crystal  space group  system  method  result
In3GaAl2N6  P3m1  -  DFT-PBEsol  cell parameter a 3.324 Å; cell length c 16.39 Å
CdNaSb  Pnma, No. 62  (010) facet, 9.4 Å film  DFT-PBEsol  IP 3.8 eV